First-principles data

formula  system  method  remark  result
Si-Br bond breaking in SiH$_3$-Br (etch species: HF$_2$⁻, solvent: water)  3 further explicit waters, etchant at 1 mol/L, an alternative to the lowest path found, associative path  ωB97M-V/SMD//B3LYP-D4  this method missed its lab check; rough, as a constrained structure stands in for a saddle  Gibbs free energy of activation ΔG‡ at 25 °C for the greatest climb from the reactants or any previously reached minimum 32.0 kJ mol⁻¹
aqueous cleavage of the Si-H bond of Si(OSiH3)(SiH3)(OH)-H (a cluster model of silicon with oxygen) by water  3 further explicit waters, in pure water, an alternative to the lowest path found, associative path  r2SCAN-D4/SMD//B3LYP-D4  this method missed its lab check  Gibbs free energy of activation ΔG‡ at 25 °C for the greatest climb from the reactants or any previously reached minimum 76.6 kJ mol⁻¹
HF$_2$⁻-mediated Si–O bond scission in aqueous SiF$_3$-OSi(CH$_3$)$_3$ (a molecular model of a silylated oxide or low-dielectric-constant film)  3 further explicit waters, etchant at 1 mol/L, an alternative to the lowest path found, associative path  LC-ωPBE-D3(BJ)/SMD//B3LYP-D4  this method missed its lab check; rough, as a constrained structure stands in for a saddle  Gibbs free energy of activation ΔG‡ at 25 °C for the greatest climb from the reactants or any previously reached minimum 34.7 kJ mol⁻¹
the aqueous cleavage of the In-O bond of In(OH)2(H2O)-OZn(OH)(H2O)2 (a cluster model of an oxide of In, Ga, Zn or Sn, such as IGZO or ITO) by OH⁻  3 further explicit waters, etchant at 1 mol/L, hydrolysis  PBE0-D3(BJ)/SMD//B3LYP-D4  this method missed its lab check; the metal has fewer neighbors than in many solids, so may react far more easily than its film; the metal may hold too few waters; ωB97M-V's barriers on metals are below measured ones; forms with a further bridge, which can be much lower, were left out  Gibbs free energy of activation ΔG‡ at 25 °C for the greatest climb from the reactants or any previously reached minimum 34.2 kJ mol⁻¹; base-10 logarithm of the per-bond Eyring rate in s⁻¹ at 25 °C and an etchant concentration of 1 mol L⁻¹ 6.8
aqueous-phase hydrolysis of the Hf-O linkage by H$_3$O⁺ in the Hf(OH)$_2$F-OHf(OH)$_3$ cluster representing HfO$_2$  3 further explicit waters, etchant at 1 mol/L, hydrolysis  ωB97M-V/C-PCM//B3LYP-D4  this method missed its lab check; the metal has fewer neighbors than in many solids, so may react far more easily than its film; the metal may hold too few waters; ωB97M-V's barriers on metals are below measured ones; forms with a further bridge, which can be much lower, were left out  Gibbs free energy of activation ΔG‡ at 25 °C for the greatest climb from the reactants or any previously reached minimum 70.7 kJ mol⁻¹; base-10 logarithm of the per-bond Eyring rate in s⁻¹ at 25 °C and an etchant concentration of 1 mol L⁻¹ 0.4
wet-etch reaction in which liquid water breaks the Si-Si bond of silicon modeled as a SiH$_2$(OH)-SiH$_2$SiH$_3$ cluster  3 further explicit waters, in pure water, an alternative to the lowest path found, associative path  r2SCAN-D4/SMD//B3LYP-D4  this method missed its lab check  Gibbs free energy of activation ΔG‡ at 25 °C for the greatest climb from the reactants or any previously reached minimum 90.0 kJ mol⁻¹
aqueous-phase Ge–O hydrolysis of Ge(OH)$_2$F-OSiH$_3$, a cluster mimicking the oxide on SiGe, with H$_3$O⁺ as the acid  3 further explicit waters, etchant at 1 mol/L, associative path  ωB97M-V/SMD//B3LYP-D4  this method missed its lab check; probably too high, as the hydronium must stay beside the bond  Gibbs free energy of activation ΔG‡ at 25 °C for the greatest climb from the reactants or any previously reached minimum 52.5 kJ mol⁻¹; base-10 logarithm of the per-bond Eyring rate in s⁻¹ at 25 °C and an etchant concentration of 1 mol L⁻¹ 3.6; common logarithm of the per-bond second-order rate constant k$_2$ in L mol⁻¹ s⁻¹ (Eyring theory, 25 °C, infinite dilution) 3.6
aqueous Si-O scission with HF$_2$⁻ as the etching species (SiF$_3$-OSi(OSiH$_3$)$_3$ cluster for SiO$_2$)  3 further explicit waters, etchant at 1 mol/L, associative path  LC-ωPBE-D3(BJ)/SMD//B3LYP-D4  this method missed its lab check; rough, as its top isn't a saddle  Gibbs free energy of activation ΔG‡ at 25 °C for the greatest climb from the reactants or any previously reached minimum 30.6 kJ mol⁻¹; base-10 logarithm of the per-bond Eyring rate in s⁻¹ at 25 °C and an etchant concentration of 1 mol L⁻¹ 7.4
aqueous cleavage of the Hf-O bond of Hf(OH)3-OZr(OH)3 (a cluster model of doped or mixed HfO2) by F⁻  3 further explicit waters, etchant at 1 mol/L, an alternative to the lowest path found, a path on which the metal first binds the new group  ωB97M-V/C-PCM//B3LYP-D4  this method missed its lab check; the metal has fewer neighbors than in many solids, so may react far more easily than its film; the metal may hold too few waters; ωB97M-V's barriers on metals are below measured ones; forms with a further bridge, which can be much lower, were left out  Gibbs free energy of activation ΔG‡ at 25 °C for the greatest climb from the reactants or any previously reached minimum 72.3 kJ mol⁻¹
rupture of the Si–Si bond in Si(OH)$_3$-SiH$_3$ (a cluster representing silicon) by hydrolysis in aqueous medium with HF as promoter  3 further explicit waters, etchant at 1 mol/L, an alternative to the lowest path found, associative path  r2SCAN-D4/SMD//B3LYP-D4  this method missed its lab check; a structure keeps a stray imaginary mode  Gibbs free energy of activation ΔG‡ at 25 °C for the greatest climb from the reactants or any previously reached minimum 101.8 kJ mol⁻¹
the aqueous cleavage of the Si-N bond of Si(NH2)3-NHBH2 (a cluster model of SiBN) by acid hydrolysis with H3O⁺  3 further explicit waters, etchant at 1 mol/L, an alternative to the lowest path found, associative path  PBE0-D3(BJ)/SMD//B3LYP-D4  this method missed its lab check; ωB97M-V's Si-N barriers are far below those from measured etch rates  Gibbs free energy of activation ΔG‡ at 25 °C for the greatest climb from the reactants or any previously reached minimum 121.2 kJ mol⁻¹
the aqueous cleavage of the Si-C bond of Si(OH)3-CH2SiH3 (a cluster model of SiC or SiCO) by acid hydrolysis with H3O⁺  2 further explicit waters, etchant at 1 mol/L, dissociative path  LC-ωPBE-D3(BJ)/SMD//B3LYP-D4  this method missed its lab check; probably too high, as the hydronium must stay beside the bond  Gibbs free energy of activation ΔG‡ at 25 °C for the greatest climb from the reactants or any previously reached minimum 150.8 kJ mol⁻¹; base-10 logarithm of the per-bond Eyring rate in s⁻¹ at 25 °C and an etchant concentration of 1 mol L⁻¹ -13.6